isolated AlN(10$\bar{1}$0) slab of 6 cation planes built from the P6_3mc wurtzite phase, 2×1 cell, with 2 NH3 taken up on each face per 31 Å² cell | r2SCAN+rVV10 (remark: not checked against measurements) | surface stress along the 6.20 Å cell edge (tensile positive): -0.85 N/m | tension-positive surface stress at right angles to the cell's 6.20 Å side: -1.10 N/m | magnitude of the shear component of the surface stress along the 6.20 Å axis: 0.00 N/m